Q: What does r2SCAN+rVV10 give for Cu2CdGeTe4 (I-42m) (external pressure of 0.5 GPa)?
A: The computed band gap is 0.17 eV.

Q: What does HSE06 give for CaZnF5 (C2/c) (with the lattice vectors of SrZnF5)?
A: The computed band gap is 0.00 eV.